Computed values

Sr<sub>4</sub>As<sub>2</sub>Te in #141, neutral V<sub>As</sub> defect, supercell size: 28 atoms
functional: r²SCAN+rVV10
calculated gap between filled and empty levels: 0.000 eV

AuGa2 in I4/mmm, Sn substituting for Ga, under -1% of biaxial strain in the (001) plane, 1 in 16
functional: DFT-PBEsol
density of states within about 0.4 eV of the Fermi level: 0.287 states/eV per atom

VSe<sub>5</sub> in #63, freestanding sheet, 1L nanosheet
functional: r²SCAN+SOC
largest spin moment on one atom: 1.284 μB
largest orbital moment on one atom, in size: 0.006 μB

Sr3NBi in P63/mmc, (11-20) surface, 14.5 Å film
functional: HISS+SOC
remark: doubtful: it includes the strain energy of another functional's geometry
surface energy: 0.68 J/m2

Ti2CuH2 in I4/mmm, (100) surface, 7.8 Å film
functional: r²SCAN+rVV10
surface energy: 2.16 J/m2

HfZrAg in #107
functional: DFT-PBEsol
density of states within about 0.2 eV of the Fermi level: 0.517 states/eV per atom
mean Fermi velocity: 4.400 10⁵ m/s
shear modulus (Hill average): 49.41 GPa
Young's modulus (Hill average): 130.2 GPa
elastic constant C11: 183.8 GPa
elastic constant C12: 65.03 GPa

RbKAuP in Ama2
functional: r²SCANh+SOC
calculated widest gap near the Fermi level: 1.539 eV
calculated gap between filled and empty levels: 1.539 eV

FeCoPd<sub>2</sub> in #139, neutral Co<sub>Fe</sub> defect, 32-atom cell, chemical potentials of the pure elements
functional: DFT-PBEsol
defect formation energy: 0.37 eV

Hf<sub>2</sub>N in #58, (001)-oriented surface, film thickness 6.4 Å
functional: DFT-r2SCAN
work function: 3.36 eV

ordered CdS<sub>0.2</sub>Se<sub>0.6</sub>Te<sub>0.2</sub> in #8, neutral V<sub>Se</sub> defect (site 2 of 3), 30-atom cell, chemical potentials of the pure elements
functional: DFT-HSE06
defect formation energy: 3.13 eV

TiNb<sub>2</sub>Ru<sub>6</sub>Al<sub>3</sub> in #12
functional: HSEsol
density of states within about 0.4 eV of the Fermi level: 0.349 states/eV per atom

ordered Sn<sub>0.25</sub>Ge<sub>0.75</sub>Te in #6, neutral V<sub>Sn</sub> defect, 32-atom cell, chemical potentials of the pure elements
functional: SevenNet-l3i5 (machine-learned potential)
remark: doubtful: it includes the strain energy of another functional's geometry
defect formation energy: 0.45 eV

BaLa<sub>2</sub>Pt in #166, (11-20)-oriented surface, film thickness 6.3 Å
functional: DFT-HSE06
work function: 2.65 eV

InAl3N2As2 in P3m1, (11-20) surface, 9.1 Å film
functional: DFT-PBEsol
electron affinity: 4.63 eV

In<sub>4</sub>Ga<sub>3</sub>Te<sub>6</sub>Se in #2, neutral Se<sub>In</sub> defect (next to 1 Se and 5 Te), 28-atom cell, chemical potentials of the pure elements
functional: DFT-HSE06
remark: doubtful: it includes the strain energy of another functional's geometry
defect formation energy: 1.08 eV

TiNbMnRu, (110) slab, roughly 9 angstroms thick
functional: rev-vdW-DF2
calculated band gap: 0.00 eV

Sr<sub>2</sub>TeBr<sub>2</sub> in #166, neutral Te<sub>Br</sub> defect, supercell size: 35 atoms
functional: r²SCAN+D3(BJ)
calculated widest gap near the Fermi level: 2.471 eV
calculated gap between filled and empty levels: 0.513 eV

double perovskite Sr<sub>2</sub>YSbO<sub>6</sub>, (010)-oriented surface, film thickness 11.7 Å
functional: DFT-r2SCAN
calculated band gap: 2.80 eV

Zn4Al3 in P63/m
functional: DFT (LDA)
density of states within about 0.4 eV of the Fermi level: 0.352 states/eV per atom

RuCuAl in #216
functional: AM05
calculated gap between filled and empty levels: 0.000 eV

Ti<sub>4</sub>CoAl<sub>3</sub> in #8, (010)-oriented surface, film thickness 7.5 Å
functional: r²SCAN+rVV10
work function: 3.74 eV

SrAu<sub>3</sub> in #166, (11-20)-oriented surface, film thickness 7.0 Å
functional: DFT-HSE06
calculated band gap: 0.00 eV

χ-WCo<sub>3</sub>, As<sub>W</sub> defect, 1-in-6 replacement
functional: SevenNet-l3i5 (machine-learned potential)
substitution energy: 0.71 eV

Ta<sub>5</sub>Pd in #65
functional: MACE-MPA-0 (machine-learned potential)
elastic Debye temperature: 237.6 K

Sc<sub>6</sub>ZnTe<sub>2</sub> in #189, Hf<sub>Sc</sub> defect (12-fold site), 1-in-18 replacement
functional: PET-OMat-S (machine-learned potential)
substitution energy: 0.37 eV

Sb<sub>6</sub>Se<sub>4</sub>Te<sub>5</sub> in #2, neutral H<sub>i</sub> defect, supercell size: 30 atoms
functional: HSE06+D3(BJ)
calculated gap between filled and empty levels: 0.000 eV

Y3Au7Ga4 in P-1, Hg substituting for Ga (5-fold site), 1 in 8
functional: r²SCAN+D3(BJ)
substitution energy: 0.94 eV

Cd<sub>3</sub>SSe<sub>2</sub> in #156
functional: DFT-r2SCAN
lattice constant a: 4.278 Å
lattice constant c: 20.98 Å

Sr<sub>4</sub>Mg<sub>3</sub>Al in #123, neutral V<sub>Mg</sub> defect (8-fold site), 32-atom cell, chemical potentials of the pure elements
functional: DFT-HSE06
remark: doubtful: it includes the strain energy of another functional's geometry
defect formation energy: 0.52 eV

CoPt2 in I4/mmm, (110) surface, 3.8 Å film
functional: GAM
density of states within about 0.2 eV of the Fermi level: 1.395 states/eV per atom
spin polarisation near the Fermi level: -72.20 %
largest spin moment on one atom: 2.228 μB

Rb<sub>4</sub>IBr<sub>3</sub>F<sub>4</sub> in #38
functional: DFT-r2SCAN
hole mass (harmonic mean over directions): 1.800 m_e
energy of mixing from RbIF and RbBrF in the I4/mmm structure: -5.715 meV/atom

smirnite (Bi<sub>2</sub>TeO<sub>5</sub>), Zr<sub>Bi</sub> defect (3-fold site), 1-in-8 replacement
functional: r²SCAN+D3(BJ)-ATM
substitution energy: -4.90 eV